DFT (r2SCAN) gives the calcium scandium ruthenium oxide Ca2ScRuO6 (space group P21/c, #14) a number of 3d electrons per scandium atom in filled states of 1.3, a VBM-referenced center of mass of the occupied Sc 3d partial DOS of -3.25 eV, a number of 4d electrons per ruthenium atom in filled states of 5.5, a VBM-referenced center of mass of the occupied Ru 4d partial DOS of -4.32 eV, a number of 2p electrons per oxygen atom in filled states of 5.1 and a VBM-referenced center of mass of the occupied O 2p partial DOS of -2.75 eV.
DFT (r2SCAN) predicts that Yb2Cu2In (space group P4/mbm) has an unscreened intraband plasma energy of 3.59 eV, a minimum unscreened ħω_p over polarizations of 3.49 eV, an energy of the lowest plasmon mode of 12.33 eV, a plasmonic quality factor −ε1/ε2 at 633 nm of 0.62, an opaque-surface solar absorptance α_sol of 33 % and a VLT (10 nm film) of 32 %.
r2SCAN shifted to the HSE06 gap predicts that orthorhombic Gd2TiO5 has a long-wavelength refractive index of 2.01, an ε∞ of 4.05, a refractive index at 589 nm of 2.05, a zero-frequency electronic birefringence Δn(0) of 0.016, an optical birefringence at 589 nm of 0.017 and an Abbe coefficient of 37.
DFT (r2SCAN) gives CrMnB4 (space group P6/mmm) a total magnetic moment per atom of 0.1 μB/atom.
DFT (r2SCAN) gives the uranium zirconium nitride UZrN2 (space group R-3m, #166) an unsigned on-site spin magnetic moment (U, w/ SOC) of 1.51 μ_B and a spin contribution to the total magnetic moment with SOC of 1.98 μB per formula unit.
r2SCAN+rVV10 gives C6H7IN2S (space group P-1, #2) a calculated direct band gap with SOC of 1.43 eV.
DFT (r2SCAN) predicts that TiFeCo6 (space group P4/mmm) has an absorptive part of the interband relative permittivity at 3 eV of 18 and an absorptive part of the interband relative permittivity at 5 eV of 5.7.
r2SCAN+rVV10 predicts that Y4CO (space group P2/m, #10) has a largest spin magnetic moment in an atom-centered sphere of 0.09 μ_B.
r2SCAN+SOC predicts that ordered Ba0.8Ca0.2ZrO3 (space group P4/mmm, #123) has a valence-band spin-splitting energy of 0.00 meV, a valence-band spin-splitting constant of 0.00 eV Å, a spin-splitting energy ΔE (CB) of 0.00 meV and a spin-splitting parameter α of the conduction band of 0.00 eV Å.
r2SCAN+rVV10 predicts that Ba4AsS2Br (space group P2/m, #10) has a dNN(Ba–S) of 3.16 Å, a dNN(Ba–As) of 3.24 Å and a dNN(Ba–Br) of 3.34 Å.
r2SCAN+U shifted to the HSE06 gap gives LaZnFeTiO6 (space group Pc, #7) a n(589 nm) at 20° from c of 2.17, an index of refraction at 16° to the a-axis for a wavelength of 589 nm of 2.22 and a refractive index nb at 589 nm of 2.23.
r2SCAN+rVV10 gives Nd3CuGeSe7 (space group P63, #173) an elastic modulus c11 of 109 GPa, an elastic modulus c12 of 36.9 GPa, an elastic modulus c13 of 45.1 GPa, an elastic modulus c33 of 88.9 GPa and an elastic modulus c44 of 32.7 GPa.